Simulation summary

La2CuPtO6 (C2/m, monoclinic); r2SCAN+U; nearest neighbours (Cu–O) 1.97 Å; nearest neighbours (Pt–O) 2.02 Å; nearest neighbours (La–O) 2.36 Å
K2PtRh2Se6 (C2/m, monoclinic); r2SCAN+rVV10; nearest neighbours (Rh–Se) 2.50 Å; nearest neighbours (Pt–Se) 2.51 Å; nearest neighbours (K–Se) 3.24 Å
Ca2CeN2 (R-3m); r2SCAN+rVV10; nearest neighbours (Ca–N) 2.48 Å; nearest neighbours (Ce–N) 2.50 Å
LiEuNiF6 (P-31c); r2SCAN+U; nearest neighbours (Ni–F) 2.00 Å; nearest neighbours (Li–F) 2.01 Å; nearest neighbours (Eu–F) 2.25 Å
Rb2LiBiF6 (Fm-3m, cubic); r²SCAN; nearest neighbours (Li–F) 2.08 Å; nearest neighbours (Bi–F) 2.26 Å; nearest neighbours (Rb–F) 3.06 Å
Tl2BaPbCl6 (P21/c, monoclinic); r2SCAN+rVV10; nearest neighbours (Pb–Cl) 2.88 Å; nearest neighbours (Ba–Cl) 3.03 Å; nearest neighbours (Tl–Cl) 3.04 Å
LaBiZnFeO6 (Pc, monoclinic); r2SCAN+U; nearest neighbours (Fe–O) 1.87 Å; nearest neighbours (Zn–O) 1.93 Å; nearest neighbours (Bi–O) 2.09 Å; nearest neighbours (La–O) 2.40 Å
TiZn2 Laves phase; r²SCAN; nearest neighbours (Zn–Zn) 2.44 Å; nearest neighbours (Ti–Zn) 2.92 Å
HfPdGe (P-62m, hexagonal); r²SCAN; nearest neighbours (Pd–Ge) 2.54 Å; nearest neighbours (Hf–Ge) 2.78 Å
Zr3Ru3Ge2Si (P-62m, hexagonal); r²SCAN; nearest neighbours (Ru–Si) 2.46 Å; nearest neighbours (Ru–Ge) 2.63 Å; nearest neighbours (Zr–Ge) 2.75 Å
Na3AlBr6 (Cmc21, orthorhombic); r2SCAN+rVV10; nearest neighbours (Al–Br) 2.30 Å; nearest neighbours (Na–Br) 2.79 Å
Na2TlBr5 (Cmcm, orthorhombic); r2SCAN+rVV10; nearest neighbours (Tl–Br) 2.66 Å; nearest neighbours (Na–Br) 2.87 Å
DyUSe4 (C2/m, monoclinic); r2SCAN+rVV10; nearest neighbours (U–Se) 2.72 Å; nearest neighbours (Dy–Se) 2.85 Å
BaPdNpS3 (P21/m, monoclinic); r²SCAN; nearest neighbours (Pd–S) 2.40 Å; nearest neighbours (Np–S) 2.67 Å; nearest neighbours (Ba–S) 3.21 Å
ScHfCu10 (Pmmm, orthorhombic); r²SCAN; nearest neighbours (Cu–Cu) 2.38 Å; nearest neighbours (Hf–Cu) 2.77 Å; nearest neighbours (Sc–Cu) 2.78 Å
Am4OBr6 (P63mc, hexagonal); r2SCAN+rVV10; nearest neighbours (Am–O) 2.34 Å; nearest neighbours (Am–Br) 3.06 Å
HfTi3N2 (P-3m1, trigonal); r²SCAN; nearest neighbours (Ti–N) 2.09 Å; nearest neighbours (Hf–N) 2.21 Å
(H5O2)2(SeO4) (P-421c, tetragonal); r2SCAN+rVV10; nearest neighbours (H–O) 0.99 Å; nearest neighbours (Se–O) 1.65 Å
Sm2SiO4Se (Pbcm, orthorhombic); r²SCAN; nearest neighbours (Si–O) 1.63 Å; nearest neighbours (Sm–O) 2.43 Å; nearest neighbours (Sm–Se) 2.94 Å
LaAcCuSe4 (P21/m, monoclinic); r2SCAN+rVV10; nearest neighbours (Cu–Se) 2.38 Å; nearest neighbours (La–Se) 3.00 Å; nearest neighbours (Ac–Se) 3.09 Å
Cs2Ru2OF10 (P2/c, monoclinic); r²SCAN; nearest neighbours (Ru–O) 1.84 Å; nearest neighbours (Ru–F) 1.88 Å; nearest neighbours (Cs–F) 2.98 Å
La5Pt6In11 (Cmmm); r²SCAN; nearest neighbours (Pt–In) 2.70 Å; nearest neighbours (La–Pt) 2.96 Å; nearest neighbours (La–In) 3.32 Å
Sr2InHfO6 (P21/c, monoclinic); r²SCAN; nearest neighbours (Hf–O) 2.07 Å; nearest neighbours (In–O) 2.14 Å; nearest neighbours (Sr–O) 2.52 Å
Sc3HfCu4 (R-3m, rhombohedral); r²SCAN; nearest neighbours (Hf–Cu) 2.74 Å; nearest neighbours (Sc–Cu) 2.77 Å